According to DFT-PBEsol, the band of the bend of CH bonded to two C and Ir (the 2nd highest in wavenumber of 8 such; 2 modes per cell) at the reacting site after the step O-H* + Ir(EtCp)(cod) → O-Ir(cod)* + EtCpH (cod = 1,5-cyclooctadiene) on α-cristobalite SiO2(101) with 4.9 single silanols per nm² (1.6 nm² cell) (remark: such values missed their lab check in r2SCAN+rVV10; another conformer than in r2SCAN+rVV10; the product may have lower forms) has a harmonic band position averaged over modes with intensities as weights of 1322 cm^-1.

At the PBEsol on HSE06 geometries level, O-site N next to Hf-site Zr in monoclinic HfO2 (defect charge 0, S = 1/2, O position (3 × Hf, d_avg = 2.08 Å), ~C1 point symmetry) (remark: this charge is never the stable one) shows a spin population summed over all Hf atoms of 0.01 electrons, a spin population summed over all N atoms of 0.75 electrons, a spin population summed over all O atoms of 0.24 electrons and a spin population summed over all Zr atoms of -0.01 electrons.